Relaxed structures from a DFT study of Fe on Ga's site at the perfect screw dislocation in GaAs (F-43m)

They can include metastable forms and reference structures, such as a clean host or a free molecule. Learned potentials proposed many of the starting structures, and made any amorphous part.

The defect in the dipole's cell (As288FeGa287, charge +1, net moment 4 μB), relaxed in r2SCAN:
576
Lattice="21.2493 -19.6576 2.0034 20.655 19.6576 -2.0062 0 0 16.0337" pbc="T T T"
Ga 30.107 10.24 -0.982
As 27.776 9.471 -0.759
Ga 13.838 6.887 -0.671
As 13.842 9.342 -0.742
As 25.462 6.196 -0.567
Ga 16.154 10.18 -0.595
Ga 23.121 10.265 -0.57
As 16.151 12.637 -0.562
Ga 25.429 13.561 -0.599
As 18.509 6.127 -0.501
Ga 20.817 6.97 -0.487
As 20.809 9.424 -0.53
As 23.114 12.721 -0.51
Ga 18.461 13.478 -0.475
Ga 18.537 3.675 -0.354
As 18.436 15.932 -0.331
Ga 20.738 16.786 -0.301
Ga 16.429 0.382 -0.038
Ga 40.728 0.404 0.022
As 20.662 19.234 -0.037
As 27.864 -0.409 0.094
Ga 5.791 0.482 0.11
As 25.7 -3.667 0.41
Ga 14.123 -2.953 0.385
As 5.689 2.921 0.385
Ga 35.989 3.615 0.404
Ga 28.015 -2.842 0.507
As 33.668 2.745 0.544
Ga 8.005 3.692 0.623
As 11.854 -3.88 0.693
As 8.009 6.159 0.739
Ga 11.813 -6.294 0.769
As 30.398 -6.947 0.853
Ga 31.289 6.953 0.881
As 10.334 9.397 0.991
As 31.289 9.409 0.97
As 9.46 -6.965 1.114
Ga 10.329 6.934 1.069
Ga 32.701 -6.134 1.196
Ga 28.911 3.773 1.221
As 28.95 6.214 1.198
Ga 12.663 10.174 1.21
As 32.675 -3.634 1.278
As 12.728 2.783 1.335
Ga 26.612 10.286 1.285
As 15.017 6.09 1.378
Ga 24.294 7.005 1.447
As 17.323 9.38 1.426
As 24.293 9.459 1.418
As 26.615 12.745 1.358
Ga 14.977 13.454 1.425
Ga 7.042 -2.767 1.524
Ga 15.03 3.632 1.526
As 21.986 6.16 1.527
Ga 17.33 6.924 1.479
Ga 19.635 10.22 1.475
As 19.624 12.674 1.523
Ga 21.934 13.517 1.518
As 4.74 -3.638 1.58
Ga 35.015 -2.913 1.58
As 26.628 2.93 1.576
As 10.714 -0.568 1.662
As 19.708 2.853 1.687
Ga 22.006 3.707 1.668
As 21.899 15.969 1.674
As 34.844 -0.464 1.885
Ga 12.948 0.368 1.923
Ga 26.607 0.497 1.93
As 17.504 -0.452 2.031
As 24.359 -0.398 2.016
Ga 2.285 0.439 1.999
Ga 19.794 0.406 1.98
Ga 37.194 0.379 1.995
As 6.96 -0.333 2.093
As 20.008 -16.804 2.284
Ga 22.313 -15.953 2.303
As 22.2 -3.69 2.304
Ga 17.571 -2.903 2.281
Ga 24.504 -2.844 2.347
As 22.284 -13.499 2.442
As 19.923 -6.986 2.447
As 15.27 -3.751 2.406
As 37.164 2.819 2.368
Ga 4.536 3.728 2.406
Ga 17.63 -12.74 2.483
Ga 24.596 -12.665 2.52
As 17.621 -10.282 2.538
Ga 19.935 -9.443 2.493
Ga 15.28 -6.204 2.538
Ga 22.233 -6.145 2.456
As 15.311 -13.579 2.573
As 24.591 -10.207 2.553
As 26.905 -6.914 2.623
Ga 10.612 -2.914 2.612
Ga 26.904 -9.371 2.69
As 29.242 -3.643 2.657
As 9.177 3.011 2.725
Ga 32.523 3.621 2.695
Ga 12.966 -9.475 2.751
As 12.968 -7.027 2.769
Ga 29.236 -6.122 2.81
As 32.472 6.087 2.811
Ga 30.11 10.247 3.027
Ga 9.078 0.606 3.069
As 11.523 6.105 3.142
As 33.914 -7.027 3.192
Ga 8.288 -6.098 3.183
As 30.138 3.007 3.196
Ga 11.525 3.638 3.235
Ga 27.777 7.002 3.248
Ga 13.84 6.915 3.338
As 13.831 9.377 3.265
As 27.783 9.458 3.255
As 8.315 -3.629 3.359
Ga 31.536 -2.955 3.368
As 25.461 6.195 3.448
Ga 16.15 10.191 3.411
Ga 23.117 10.257 3.438
As 16.143 12.649 3.442
Ga 25.424 13.551 3.402
As 18.501 6.114 3.507
Ga 20.81 6.961 3.522
As 20.805 9.416 3.478
As 23.111 12.712 3.495
Ga 18.455 13.486 3.532
As 36.214 -3.746 3.558
Ga 3.545 -2.833 3.643
As 16.218 2.81 3.591
Ga 25.464 3.747 3.585
Ga 38.519 -2.901 3.688
As 23.171 2.89 3.696
Ga 18.526 3.659 3.656
As 18.426 15.942 3.677
Ga 20.729 16.793 3.71
Ga 29.829 0.735 3.827
As 38.447 -0.449 3.932
As 3.389 -0.394 3.985
As 20.952 -0.425 4.01
As 27.747 -0.401 4.01
Ga 16.265 0.372 3.975
Ga 23.223 0.443 3.986
Ga 40.745 0.405 3.99
As 20.639 19.242 3.981
As 13.938 -0.483 4.074
Ga 5.657 0.438 4.072
Ga 33.907 0.404 4.059
As 23.481 -16.771 4.283
Ga 18.827 -15.996 4.317
As 18.734 -3.728 4.301
Ga 21.033 -2.875 4.277
Ga 18.759 -6.182 4.445
As 25.677 -3.656 4.426
Ga 14.078 -2.927 4.392
As 5.711 2.905 4.394
Ga 35.999 3.643 4.44
As 18.8 -13.541 4.467
As 25.761 -13.476 4.531
Ga 21.114 -12.699 4.455
As 21.102 -10.243 4.5
Ga 23.417 -9.407 4.541
As 16.45 -7.023 4.528
As 23.403 -6.949 4.487
Ga 27.995 -2.857 4.544
As 31.703 -0.614 4.478
Ga 14.147 -12.767 4.626
Ga 16.456 -9.478 4.56
Ga 25.717 -6.118 4.585
As 33.686 2.803 4.629
Ga 28.075 -12.662 4.705
As 14.142 -10.315 4.703
As 28.075 -10.209 4.716
As 11.744 -3.663 4.678
Ga 7.999 3.829 4.684
Ga 11.758 -6.147 4.769
As 7.988 6.25 4.763
Ga 30.402 -9.438 4.948
As 30.411 -6.982 4.871
Ga 31.289 6.934 4.888
As 10.339 9.404 5.004
As 31.287 9.394 4.971
As 9.45 -6.948 5.129
Ga 10.334 6.946 5.077
Ga 32.764 -6.313 5.198
As 28.96 6.169 5.218
As 32.808 -3.89 5.282
Ga 12.667 10.171 5.253
Ga 26.601 10.287 5.286
As 12.721 2.733 5.374
Ga 28.925 3.718 5.353
As 15.011 6.073 5.382
As 17.32 9.377 5.429
As 24.288 9.454 5.427
As 26.599 12.739 5.366
Ga 14.984 13.442 5.448
Ga 7.061 -2.81 5.498
Ga 15.028 3.608 5.542
As 21.981 6.16 5.536
Ga 17.324 6.918 5.486
Ga 24.288 7.001 5.462
Ga 19.633 10.22 5.48
As 19.626 12.677 5.525
Ga 21.938 13.523 5.522
As 4.746 -3.654 5.58
Ga 35.082 -2.953 5.585
As 26.619 2.917 5.603
Ga 9.042 0.553 5.674
As 19.705 2.852 5.695
Ga 22.004 3.707 5.681
As 21.91 15.978 5.675
As 35.144 -0.5 5.923
As 17.498 -0.461 5.981
As 6.833 -0.39 6.024
As 24.365 -0.396 6.033
Ga 2.28 0.441 6.041
Ga 19.777 0.403 5.962
Ga 37.39 0.383 6.008
Ga 26.63 0.485 5.99
Ga 12.854 0.328 6.137
As 20.006 -16.807 6.285
Ga 22.31 -15.96 6.305
As 22.195 -3.69 6.321
Ga 17.559 -2.909 6.277
As 22.286 -13.505 6.448
As 15.261 -3.762 6.387
Ga 24.495 -2.84 6.375
As 37.2 2.816 6.375
Ga 4.532 3.727 6.387
Ga 17.633 -12.73 6.496
Ga 24.597 -12.668 6.529
Ga 19.935 -9.439 6.505
As 19.922 -6.984 6.461
Ga 15.275 -6.215 6.533
Ga 22.232 -6.145 6.47
As 15.317 -13.562 6.599
As 17.621 -10.276 6.553
As 24.586 -10.214 6.561
As 26.895 -6.942 6.626
As 29.228 -3.686 6.65
Ga 12.96 -9.483 6.724
Ga 26.905 -9.4 6.693
As 12.958 -7.029 6.715
As 9.172 2.865 6.657
Ga 29.218 -6.147 6.808
Ga 10.61 -3.015 6.825
Ga 32.431 3.649 6.771
As 32.461 6.109 6.838
As 31.68 -0.642 7.015
Ga 30.105 10.234 7.032
As 10.698 -0.591 7.085
As 11.508 6.097 7.146
Ga 8.267 -6.107 7.202
Ga 31.576 -3.073 7.195
Ga 11.48 3.635 7.211
Ga 27.764 7.02 7.242
As 27.774 9.466 7.248
As 33.919 -7.034 7.265
As 30.124 2.853 7.303
Ga 13.839 6.884 7.345
As 13.843 9.338 7.274
As 8.272 -3.651 7.398
Ga 16.155 10.177 7.422
Ga 23.118 10.267 7.446
Ga 25.426 13.565 7.413
As 18.507 6.126 7.516
As 25.458 6.188 7.455
Ga 20.815 6.97 7.532
As 20.806 9.425 7.487
As 16.153 12.633 7.455
As 23.111 12.723 7.505
Ga 18.462 13.477 7.542
As 36.223 -3.761 7.596
Ga 3.559 -2.822 7.643
As 16.241 2.817 7.608
Ga 25.467 3.737 7.621
Ga 38.523 -2.907 7.711
As 23.167 2.89 7.708
Ga 18.537 3.674 7.666
As 18.44 15.931 7.687
Ga 20.74 16.787 7.716
Ga 33.845 0.335 7.867
As 38.468 -0.459 8.001
As 3.485 -0.379 7.997
As 20.914 -0.421 8.018
As 27.776 -0.397 8.014
Ga 16.429 0.381 7.982
Ga 23.198 0.442 7.993
Ga 40.747 0.406 8.029
As 20.665 19.235 7.98
As 14.189 -0.504 8.062
Ga 5.79 0.483 8.126
As 23.475 -16.767 8.294
Ga 18.845 -15.985 8.328
As 18.717 -3.721 8.308
Ga 21.016 -2.87 8.286
Ga 29.987 0.554 8.347
As 25.69 -3.666 8.43
Ga 14.123 -2.954 8.402
As 5.689 2.921 8.401
Ga 35.989 3.617 8.432
As 18.81 -13.535 8.474
As 25.764 -13.475 8.542
Ga 21.121 -12.696 8.461
As 21.106 -10.242 8.507
As 16.437 -7.014 8.539
As 23.406 -6.952 8.496
Ga 18.748 -6.176 8.454
Ga 27.999 -2.823 8.53
Ga 14.135 -12.743 8.643
Ga 16.447 -9.47 8.571
Ga 23.419 -9.406 8.55
Ga 25.72 -6.121 8.59
As 33.679 2.739 8.6
Ga 8.005 3.691 8.64
Ga 28.072 -12.64 8.749
As 14.124 -10.282 8.713
As 28.075 -10.191 8.742
As 11.854 -3.882 8.709
Ga 11.811 -6.297 8.784
As 8.009 6.157 8.756
As 30.407 -6.965 8.876
Ga 31.284 6.966 8.906
Ga 30.409 -9.429 8.961
As 10.336 9.392 9.012
As 31.291 9.42 8.987
As 9.459 -6.969 9.127
Ga 10.329 6.931 9.088
Ga 32.723 -6.188 9.221
As 28.942 6.252 9.214
Ga 12.668 10.158 9.235
As 32.727 -3.711 9.31
Ga 28.949 3.827 9.289
Ga 26.607 10.298 9.29
As 12.728 2.783 9.353
As 15.016 6.091 9.397
As 17.322 9.381 9.445
As 24.292 9.462 9.433
As 26.613 12.754 9.367
Ga 14.982 13.443 9.447
Ga 7.04 -2.765 9.54
Ga 15.03 3.633 9.544
As 21.985 6.162 9.545
Ga 17.329 6.925 9.497
Ga 24.293 7.007 9.467
Ga 19.634 10.221 9.493
As 19.623 12.675 9.542
Ga 21.932 13.519 9.535
As 4.738 -3.635 9.594
Ga 35.051 -2.935 9.594
As 26.663 2.909 9.604
As 10.714 -0.568 9.677
As 19.708 2.853 9.708
Ga 22.006 3.707 9.695
As 21.897 15.97 9.694
As 34.943 -0.486 9.901
Ga 12.947 0.369 9.94
As 24.348 -0.394 10.033
Ga 2.287 0.44 10.017
Ga 19.79 0.408 10.014
Ga 26.616 0.445 9.97
Ga 37.257 0.379 10.005
As 17.501 -0.451 10.056
As 6.958 -0.332 10.11
As 20.014 -16.803 10.298
Ga 22.316 -15.95 10.319
As 22.194 -3.691 10.32
Ga 17.57 -2.902 10.302
As 15.27 -3.75 10.424
Ga 24.493 -2.837 10.368
As 37.182 2.819 10.383
Ga 4.536 3.73 10.423
As 22.286 -13.497 10.459
Ga 17.631 -12.739 10.501
Ga 24.598 -12.663 10.536
Ga 19.934 -9.442 10.51
As 19.921 -6.986 10.464
Ga 22.23 -6.145 10.473
As 15.313 -13.579 10.596
As 17.62 -10.282 10.556
As 24.592 -10.205 10.57
As 26.909 -6.911 10.637
Ga 15.28 -6.202 10.556
As 29.268 -3.636 10.649
Ga 10.613 -2.912 10.628
Ga 26.905 -9.368 10.706
As 9.176 3.011 10.742
Ga 32.48 3.655 10.731
Ga 12.967 -9.471 10.768
As 12.969 -7.023 10.786
Ga 29.238 -6.108 10.816
As 32.482 6.117 10.832
Ga 30.049 0.61 10.929
Ga 30.111 10.264 11.041
Ga 9.076 0.606 11.085
As 33.924 -7.049 11.225
Ga 8.288 -6.095 11.195
As 30.136 3.023 11.245
As 11.523 6.105 11.161
Ga 27.762 7.053 11.25
Ga 31.585 -2.952 11.344
Ga 11.525 3.637 11.253
As 13.831 9.375 11.292
As 27.777 9.496 11.263
As 8.315 -3.626 11.373
Ga 13.841 6.914 11.36
Ga 16.15 10.19 11.432
Ga 25.426 13.551 11.419
As 18.501 6.116 11.525
As 25.464 6.197 11.46
Ga 20.811 6.963 11.539
As 20.805 9.418 11.495
Ga 23.118 10.26 11.454
As 16.142 12.647 11.468
As 23.111 12.714 11.512
As 36.225 -3.759 11.585
As 16.217 2.812 11.609
Ga 25.485 3.741 11.59
Ga 18.453 13.486 11.554
Ga 38.526 -2.905 11.71
Ga 3.544 -2.832 11.661
As 23.185 2.894 11.714
Ga 18.525 3.661 11.674
As 18.423 15.941 11.703
Ga 20.726 16.793 11.732
As 38.463 -0.453 11.96
As 3.386 -0.394 12.005
As 20.974 -0.418 12.037
As 27.942 -0.324 11.95
Ga 16.264 0.374 11.996
Ga 23.253 0.447 12.02
Ga 33.953 0.375 12.026
Ga 40.755 0.405 12.014
As 20.635 19.241 12.009
As 13.938 -0.48 12.093
Ga 5.654 0.439 12.091
As 31.745 -0.608 12.219
As 23.483 -16.77 12.3
Ga 18.838 -15.992 12.333
As 18.741 -3.722 12.32
Ga 21.04 -2.868 12.297
As 25.697 -3.638 12.427
Ga 14.08 -2.923 12.409
As 5.71 2.907 12.412
Ga 36.006 3.647 12.448
As 18.807 -13.537 12.482
As 25.762 -13.475 12.547
Ga 21.119 -12.694 12.471
As 21.107 -10.237 12.516
As 16.455 -7.016 12.545
As 23.412 -6.94 12.501
Ga 18.764 -6.176 12.462
Ga 27.999 -2.768 12.487
Ga 14.153 -12.751 12.645
Ga 16.462 -9.469 12.577
Ga 23.421 -9.399 12.557
Ga 25.725 -6.099 12.594
As 33.704 2.793 12.613
Ga 28.075 -12.659 12.722
As 14.149 -10.301 12.72
As 28.075 -10.207 12.731
As 11.746 -3.657 12.695
Ga 7.998 3.83 12.701
Ga 11.761 -6.139 12.785
As 7.988 6.253 12.78
As 30.407 -6.975 12.882
Ga 31.29 6.971 12.895
Ga 30.4 -9.431 12.962
As 10.337 9.411 13.02
As 31.293 9.425 12.986
As 9.451 -6.935 13.144
Ga 10.333 6.951 13.094
Ga 32.76 -6.312 13.218
As 28.95 6.253 13.207
As 32.803 -3.896 13.287
Ga 28.942 3.823 13.295
Ga 12.662 10.181 13.276
Ga 26.602 10.292 13.308
As 12.721 2.734 13.391
As 15.012 6.073 13.402
As 17.322 9.377 13.449
As 24.289 9.457 13.443
As 26.6 12.743 13.386
Ga 7.061 -2.809 13.514
Ga 17.325 6.918 13.505
Ga 24.292 7.004 13.47
Ga 19.635 10.22 13.498
As 19.628 12.677 13.545
Ga 14.976 13.449 13.47
Ga 21.94 13.522 13.541
As 4.746 -3.654 13.597
Ga 35.069 -2.96 13.599
As 26.663 2.936 13.603
Ga 15.027 3.609 13.56
As 21.984 6.162 13.552
Ga 9.042 0.554 13.691
As 19.708 2.854 13.71
Ga 22.007 3.709 13.69
As 21.911 15.977 13.694
As 35.141 -0.507 13.934
As 17.505 -0.457 13.999
As 6.833 -0.39 14.041
As 24.478 -0.367 14.037
Ga 19.787 0.406 13.98
Ga 37.385 0.38 14.029
Ga 26.798 0.489 13.969
Ga 2.277 0.439 14.064
Ga 12.851 0.329 14.155
As 20.012 -16.806 14.303
Ga 22.314 -15.958 14.322
As 22.221 -3.674 14.335
Ga 17.565 -2.904 14.294
As 15.266 -3.755 14.404
Ga 24.525 -2.815 14.379
As 37.202 2.815 14.385
Ga 4.532 3.728 14.406
As 22.288 -13.503 14.465
Ga 17.641 -12.724 14.511
Ga 24.599 -12.665 14.545
Ga 19.942 -9.431 14.521
As 19.932 -6.975 14.477
Ga 15.282 -6.206 14.55
Ga 22.244 -6.132 14.483
As 15.327 -13.556 14.612
As 17.629 -10.268 14.569
As 24.588 -10.21 14.577
As 26.896 -6.934 14.637
As 29.212 -3.662 14.625
Ga 12.967 -9.466 14.739
Ga 26.906 -9.393 14.707
As 12.963 -7.015 14.732
As 31.626 -0.581 14.746
As 9.171 2.867 14.674
Ga 32.493 3.703 14.722
Ga 29.214 -6.123 14.813
Ga 10.611 -3.013 14.842
As 32.482 6.151 14.836
Ga 31.542 -3.003 15.146
As 10.697 -0.589 15.104
Ga 8.268 -6.104 15.22
Fe 29.695 0.705 15.165
As 30.154 3.032 15.222
Ga 11.479 3.637 15.227
As 11.507 6.099 15.162
As 33.909 -7.021 15.29
Ga 27.771 7.026 15.26
As 8.272 -3.649 15.416
As 36.204 -3.753 15.622
As 16.241 2.817 15.624
Ga 25.465 3.745 15.588
Ga 38.507 -2.906 15.734
Ga 3.561 -2.824 15.662
As 23.172 2.891 15.715
Ga 33.768 0.34 15.825
As 38.442 -0.458 16.034
As 3.487 -0.381 16.017
As 20.947 -0.414 16.025
Ga 23.245 0.442 15.98
As 14.189 -0.503 16.078
As 23.475 -16.767 16.313
Ga 18.846 -15.985 16.343
As 18.729 -3.714 16.323
Ga 21.031 -2.864 16.296
As 18.812 -13.534 16.49
Ga 21.122 -12.695 16.478
As 21.108 -10.24 16.524
As 23.409 -6.95 16.512
Ga 18.757 -6.169 16.469
As 25.765 -13.474 16.559
Ga 16.457 -9.458 16.586
Ga 23.421 -9.405 16.567
As 16.446 -7.004 16.554
Ga 25.723 -6.122 16.604
Ga 14.153 -12.718 16.651
As 14.135 -10.263 16.727
Ga 28.072 -12.636 16.766
As 28.075 -10.185 16.757
Ga 30.408 -9.416 16.975
